DFT results

Ru2NiCu5 intermetallic (P3m1), (11-20) face, d_slab = 3.9 Å by DFT-PBEsol => avg. NN distance rNN 2.394 Å, film thickness measured between the outermost atomic centers 2.415 Å, shortest nearest-neighbor distance 2.255 Å
2H-niobium disulfide, gallium-on-niobium substitution, 1 of 8 replaced by r2SCAN+D3(BJ) (remark: doubtful: the cells may differ in a second way, such as a distortion that only some of them made, so their differences needn't come from the stated change) => density of states within about 0.4 eV of the Fermi energy 0.529 states/eV per atom
Ni2InSn3 intermetallic (Pn-3m) by SevenNet-l3i5 (machine-learned potential) => isotropic aggregate VS 1.603 km/s, Debye temperature from elastic constants 196.8 K
In2GaP2As (I-4m2), neutral lithium in an interstitial position, supercell of 30 atoms by DFT-r2SCAN => calculated width of the largest electronic gap close to EF 0.879 eV, calculated HOMO-LUMO gap 0.000 eV
BaAg4Sb2 (barium silver antimonide) (P42/mnm), (1 0 0) face, d_slab = 4.2 Å by DFT-PBEsol (remark: doubtful) => work function 4.04 eV
zinc metastannate (R32), germanium-on-tin substitution, dopant: Ge, 12.5% by DD-r2SCANH => calculated width of the largest electronic gap close to EF 4.145 eV, calculated HOMO-LUMO gap 4.145 eV; vs experimental value: ZnSnO3 (phase not stated): band gap = 3.5 eV (1e+20 carriers per cm³)
HfSnS2Se2 (C2/m), Br substituting for S (next to 3 Sn), 1 in 8 by mBEEF (remark: doubtful: it includes the strain energy of another functional's geometry) => energy of substitution 0.06 eV
Ni2MnFe intermetallic (C2) by DFT-r2SCAN => magnetic moment per atom 2.04 Bohr magnetons per atom
MgHfFe4 intermetallic (F-43m), neutral vacancy on the hafnium sublattice, supercell of 24 atoms by DFT-PBEsol => density of states within about 0.4 eV of the Fermi energy 0.971 states/eV per atom, spin polarisation near the Fermi level -5.91 %, total magnetic moment per cell 24.12 Bohr magnetons, maximum atom-resolved spin moment 1.661 Bohr magnetons
NiAu4Cu5 intermetallic (P4/mmm), (1 1 0) face, d_slab = 6.2 Å by DFT-PBEsol => work function 5.05 eV
SrCd2Ge2 (strontium cadmium germanide) (I4/mmm) by r2SCAN+SOC => density of states within about 0.4 eV of the Fermi energy 0.329 states/eV per atom
CaGe3S4 (Pm), neutral hydrogen in an interstitial position, supercell of 32 atoms by DFT-HSE06 (remark: doubtful: the cells may differ in a second way, such as a distortion that only some of them made, so their differences needn't come from the stated change) => calculated width of the largest electronic gap close to EF 0.727 eV